r2SCAN on HSE06 geometries predicts that the fluorine–vacancy complex (F$_{C}$–V$_{Si}$) in 4H-SiC in P6$_3$mc (4H polytype, charge +1, spin 1, on the hexagonal site of Si and the quasi-cubic site of C, about Cs symmetry, nucleus: C with 4 Si at 1.88 to 1.90 Å, 2.98 Å from the atom with the most spin, mean of 4 alike) has a Voronoi spin population of the atom of 0.030 electrons.